Calculations on Cr5 Fr1 S8 (space group C2/m) with r²SCAN yield an effective electron mass at 24° to the [101] direction of 0.51 m₀, a conduction-band effective mass along b of 5.3 m₀ and an effective electron mass at 15° to the [10−1] direction of 44 m₀.